Calculated properties

Compound; Space group; Case; Functional; Remark; Result
monoclinic zirconia; -; carbon interstitial defect (Cᵢ); r2SCAN with HSE06 band edges; "a lower state may be missing; a charge may not be stable"; "zero phonon line (hole capture at charge +1) 3.45 eV; relaxation energy (hole capture at charge +1) 1.46 eV; mean phonon energy (hole capture at charge +1) 77 meV; lower bound on the Huang Rhys factor (hole capture at charge +1) 19.0; classical barrier to nonradiative capture (hole capture at charge +1) 0.68 eV; emission width at 300 K (hole capture at charge +1) 0.83 eV"
gallium nitride; -; substitutional niobium on the gallium site (Nb_Ga); DD-RSH-CAM; -; "zero phonon line (hole capture at charge +1) 2.74 eV; relaxation energy (hole capture at charge +1) 0.68 eV; mean phonon energy (hole capture at charge +1) 85 meV; lower bound on the Huang Rhys factor (hole capture at charge +1) 8.0; classical barrier to nonradiative capture (hole capture at charge +1) 1.58 eV; emission peak if radiative (hole capture at charge +1) 2.07 eV"
tetragonal ordered Ge₀.₂₅Si₀.₇₅; No. 115; substitutional fluorine on the germanium site (F_Ge), chemically ordered alloy; r2SCAN with HSE06 band edges; this method missed its lab check on levels; zero phonon line (electron capture at charge +1) 0.62 eV
rutile (titanium dioxide); -; substitutional vanadium on the titanium site; DD-RSH-CAM; "a charge may not be stable; this method missed its lab check on levels"; "zero phonon line (hole capture at charge -1) 2.09 eV; relaxation energy (hole capture at charge -1) 1.01 eV; mean phonon energy (hole capture at charge -1) 83 meV; lower bound on the Huang Rhys factor (hole capture at charge -1) 12.2; classical barrier to nonradiative capture (hole capture at charge -1) 0.29 eV; emission peak if radiative (hole capture at charge -1) 1.08 eV"
tetragonal lead titanate; -; substitutional arsenic on the lead site (As_Pb); DD-RSH-CAM; "a lower state may be missing; this method missed its lab check on levels"; "zero phonon line (hole capture at charge 0) 2.81 eV; relaxation energy (hole capture at charge 0) 1.13 eV; mean phonon energy (hole capture at charge 0) 77 meV; lower bound on the Huang Rhys factor (hole capture at charge 0) 14.7; classical barrier to nonradiative capture (hole capture at charge 0) 0.63 eV; emission peak if radiative (hole capture at charge 0) 1.68 eV"
4H-silicon carbide; No. 186; iron interstitial defect (Feᵢ); r2SCAN with HSE06 band edges; a lower state may be missing; "zero phonon line (hole capture at charge 0) 1.68 eV; relaxation energy (hole capture at charge 0) 0.45 eV; emission width at 300 K (hole capture at charge 0) 0.46 eV"
2H-tungsten disulfide; -; substitutional lead on the tungsten site (Pb_W); r2SCAN+rVV10 with HSE06 band edges; -; "zero phonon line (hole capture at charge -2) 1.04 eV; relaxation energy (hole capture at charge -2) 0.04 eV; emission width at 300 K (hole capture at charge -2) 0.11 eV"
zinc-blende AlAs; F-43m; Ti on Al's site; r2SCAN with HSE06 band edges; this method missed its lab check on levels; "zero phonon line (electron capture at charge +1) 1.08 eV; relaxation energy (electron capture at charge +1) 0.16 eV; mean phonon energy (electron capture at charge +1) 41 meV; lower bound on the Huang Rhys factor (electron capture at charge +1) 3.8; classical barrier to nonradiative capture (electron capture at charge +1) 1.37 eV; emission width at 300 K (electron capture at charge +1) 0.23 eV"
silicon; -; substitutional tantalum dopant (Ta_Si); r2SCAN with HSE06 band edges; -; "zero phonon line (electron capture at charge +1) 0.79 eV; relaxation energy (electron capture at charge +1) 0.39 eV; mean phonon energy (electron capture at charge +1) 18 meV; lower bound on the Huang Rhys factor (electron capture at charge +1) 21.5; classical barrier to nonradiative capture (electron capture at charge +1) 0.10 eV; emission width at 300 K (electron capture at charge +1) 0.34 eV"
rutile magnesium fluoride; No. 136; hydrogen interstitial defect (Hᵢ); r2SCAN with HSE06 band edges; -; "zero phonon line (hole capture at charge -1) 6.66 eV; relaxation energy (hole capture at charge -1) 3.02 eV; mean phonon energy (hole capture at charge -1) 49 meV; lower bound on the Huang Rhys factor (hole capture at charge -1) 62.0; classical barrier to nonradiative capture (hole capture at charge -1) 1.10 eV; emission width at 300 K (hole capture at charge -1) 1.05 eV"
2H-MoSe2; P63/mmc; interstitial C; HSE06; "a lower state may be missing; this method missed its lab check on levels"; "zero phonon line (hole capture at charge -1) 0.84 eV; relaxation energy (hole capture at charge -1) 0.53 eV; mean phonon energy (hole capture at charge -1) 22 meV; lower bound on the Huang Rhys factor (hole capture at charge -1) 24.7; classical barrier to nonradiative capture (hole capture at charge -1) 0.04 eV"
B-tantalum pentoxide; -; titanium interstitial defect (Tiᵢ); HSE06; "a lower state may be missing; this method missed its lab check on levels"; "zero phonon line (hole capture at charge +3) 3.38 eV; relaxation energy (hole capture at charge +3) 1.24 eV; mean phonon energy (hole capture at charge +3) 73 meV; lower bound on the Huang Rhys factor (hole capture at charge +3) 16.8; classical barrier to nonradiative capture (hole capture at charge +3) 0.93 eV; emission peak if radiative (hole capture at charge +3) 2.14 eV"
β-Si3N4; P63/m; interstitial As; DD-RSH-CAM; "a lower state may be missing; this method missed its lab check on levels"; "zero phonon line (hole capture at charge 0) 3.48 eV; relaxation energy (hole capture at charge 0) 1.08 eV; mean phonon energy (hole capture at charge 0) 72 meV; classical barrier to nonradiative capture (hole capture at charge 0) 1.33 eV; emission peak if radiative (hole capture at charge 0) 2.40 eV; emission width at 300 K (hole capture at charge 0) 0.70 eV"
WO3; P21/c; Ru on W's site; DD-RSH-CAM; -; "zero phonon line (electron capture at charge 0) 2.14 eV; relaxation energy (electron capture at charge 0) 0.99 eV; mean phonon energy (electron capture at charge 0) 84 meV; lower bound on the Huang Rhys factor (electron capture at charge 0) 11.9; classical barrier to nonradiative capture (electron capture at charge 0) 0.33 eV; emission peak if radiative (electron capture at charge 0) 1.14 eV"
zinc-blende boron arsenide; -; substitutional molybdenum on the boron site (Mo_B); HSE06; -; "zero phonon line (electron capture at charge +1) 1.23 eV; relaxation energy (electron capture at charge +1) 0.08 eV; mean phonon energy (electron capture at charge +1) 53 meV; lower bound on the Huang Rhys factor (electron capture at charge +1) 1.5; classical barrier to nonradiative capture (electron capture at charge +1) 4.01 eV; emission peak if radiative (electron capture at charge +1) 1.15 eV"
rutile GeO2; P42/mnm; C on Ge's site; HSE06; -; "zero phonon line (electron capture at charge +1) 3.08 eV; relaxation energy (electron capture at charge +1) 1.29 eV; mean phonon energy (electron capture at charge +1) 74 meV; lower bound on the Huang Rhys factor (electron capture at charge +1) 17.4; classical barrier to nonradiative capture (electron capture at charge +1) 0.62 eV; emission peak if radiative (electron capture at charge +1) 1.79 eV"
YAG (YAG); No. 230; substitutional arsenic on the oxygen site (As_O); HSE06; not checked against measurements; "zero phonon line (hole capture at charge -1) 3.94 eV; relaxation energy (hole capture at charge -1) 1.09 eV; mean phonon energy (hole capture at charge -1) 65 meV; lower bound on the Huang Rhys factor (hole capture at charge -1) 16.7; classical barrier to nonradiative capture (hole capture at charge -1) 1.85 eV; emission peak if radiative (hole capture at charge -1) 2.85 eV"
monoclinic boron carbide; No. 8; substitutional arsenic on the carbon site (As_C), lattice site of multiplicity 2 and Wyckoff letter a, bonded to 6 B, bond lengths averaging 1.74 Å; r2SCAN with HSE06 band edges; this method missed its lab check on levels; "zero phonon line (hole capture at charge -1) 3.07 eV; relaxation energy (hole capture at charge -1) 0.70 eV; mean phonon energy (hole capture at charge -1) 65 meV; classical barrier to nonradiative capture (hole capture at charge -1) 2.01 eV; emission width at 300 K (hole capture at charge -1) 0.54 eV"
rutile SnO2; P42/mnm; Gd on Sn's site; HSE06; "a lower state may be missing; not checked against measurements"; "zero phonon line (electron capture at charge 0) 2.34 eV; relaxation energy (electron capture at charge 0) 1.23 eV; mean phonon energy (electron capture at charge 0) 47 meV; lower bound on the Huang Rhys factor (electron capture at charge 0) 26.4; classical barrier to nonradiative capture (electron capture at charge 0) 0.25 eV; emission peak if radiative (electron capture at charge 0) 1.11 eV"
baddeleyite-type hafnium oxide; -; titanium interstitial defect (Tiᵢ); r2SCAN with HSE06 band edges; "a lower state may be missing; an unsure finite-size correction"; "zero phonon line (hole capture at charge +2) 3.12 eV; relaxation energy (hole capture at charge +2) 0.85 eV; mean phonon energy (hole capture at charge +2) 62 meV; lower bound on the Huang Rhys factor (hole capture at charge +2) 13.7; classical barrier to nonradiative capture (hole capture at charge +2) 1.52 eV; emission width at 300 K (hole capture at charge +2) 0.59 eV"
beta-gallium oxide; -; substitutional rhenium on the gallium site (Re_Ga), Wyckoff position 4i, 6-fold coordinated by O, average bond length 2.00 Å; r2SCAN with HSE06 band edges; -; "zero phonon line (electron capture at charge +2) 2.38 eV; relaxation energy (electron capture at charge +2) 0.81 eV; mean phonon energy (electron capture at charge +2) 82 meV; lower bound on the Huang Rhys factor (electron capture at charge +2) 9.9; classical barrier to nonradiative capture (electron capture at charge +2) 0.77 eV; emission width at 300 K (electron capture at charge +2) 0.63 eV"
3R-molybdenum disulfide; No. 160; substitutional carbon on the sulfur site (C_S), lattice site of multiplicity 3 and Wyckoff letter a, bonded to 3 Mo, bond lengths averaging 2.40 Å; r2SCAN+rVV10 with HSE06 band edges; -; "zero phonon line (electron capture at charge 0) 0.74 eV; relaxation energy (electron capture at charge 0) 0.17 eV; mean phonon energy (electron capture at charge 0) 52 meV; lower bound on the Huang Rhys factor (electron capture at charge 0) 3.3; classical barrier to nonradiative capture (electron capture at charge 0) 0.47 eV; emission width at 300 K (electron capture at charge 0) 0.25 eV"
alpha-alumina; No. 167; molybdenum interstitial defect (Moᵢ); r2SCAN with HSE06 band edges; "a lower state may be missing; an unsure finite-size correction; the guest may have taken a host atom's site"; "zero phonon line (hole capture at charge +2) 4.49 eV; relaxation energy (hole capture at charge +2) 2.89 eV; emission width at 300 K (hole capture at charge +2) 1.05 eV"
zinc-blende AlP; F-43m; Na on Al's site; r2SCAN with HSE06 band edges + a polaron self-interaction correction; -; "zero phonon line (electron capture at charge -1) 0.82 eV; relaxation energy (electron capture at charge -1) 0.35 eV; mean phonon energy (electron capture at charge -1) 40 meV; lower bound on the Huang Rhys factor (electron capture at charge -1) 8.7; classical barrier to nonradiative capture (electron capture at charge -1) 0.16 eV; emission width at 300 K (electron capture at charge -1) 0.35 eV"